First-principles data

Calculations on the reaction Mo(MeCp)(CO)2(NO) → O* + C8H7MoNO2* (Mo(MeCp)(CO)2(NO) = dicarbonyl(methylcyclopentadienyl)(nitrosyl)molybdenum) at a full inhibitor layer of aniline (bound by aniline → C6H6N* + ½ H2; 4.5 per nm²) on clean (100)-oriented TiN surface (10 Pa gas pressure, 1.78 nm² cell) with transition-state theory on rev-vdW-DF2//r2SCAN+rVV10 (remark: not checked against measurements; from a constrained structure, not a true saddle; its electronic state is in doubt; with estimated vibrations) yield a Arrhenius activation energy of the reaction from the adsorbed state (250 °C) of 3.90 eV and a log10 of the rate constant of the reaction from the adsorbed state in s⁻¹ (250 °C) of -27.1.